Simulation summary

crystal, system, functional, remark, result
rock-salt MgO, "K_Mg center, 1E20 defects/cc, defect charge -1, free-carrier scattering off", PBEsol (partly with r2SCAN force constants) + T-matrix and Boltzmann transport, the same calculation in r2SCAN missed its lab check on dopants that give free carriers, mean phonon-defect scattering rate from the mass change alone (2 THz) 0.040 ns⁻¹; mean phonon-defect scattering rate from the mass change alone (3 THz) 0.24 ns⁻¹; mean phonon-defect scattering rate from the mass change alone (4 THz) 1.0 ns⁻¹; mean phonon-defect scattering rate from the mass change alone (6 THz) 14 ns⁻¹; mean phonon-defect scattering rate from the mass change alone (8 THz) 41 ns⁻¹; mean phonon-defect scattering rate from the mass change alone (12 THz) 12 ns⁻¹
amorphous Si3N4 with 4.3 NH2 and 4.3 NH per nm², "reaction N-H* + WCl5 → N-WCl4* + HCl, 1.16 nm² cell, gas at 10 Pa", transition-state theory on optB88-vdW//r2SCAN+rVV10, r2SCAN+rVV10 missed its lab check on sticking probabilities; includes a surface proton's move; its edge-sharing tetrahedra may be unusually reactive; one patch of a glass that a learned potential made; other bonds change too; the slab has a lower form, "log10 of the net rate per site in s⁻¹, ignoring competing reactions (150 °C) 3.8; log10 of the net rate per site in s⁻¹, ignoring competing reactions (250 °C) 4.1; log10 of the net rate per site in s⁻¹, ignoring competing reactions (350 °C) 4.0; log10 of the net rate per site in s⁻¹, ignoring competing reactions (450 °C) 4.0"